{"compound": "Sc₂GeTe₄", "space_group": "C2/m, #12", "method": "r²SCANh", "magnetic moment [Bohr magnetons per atom]": 0.00}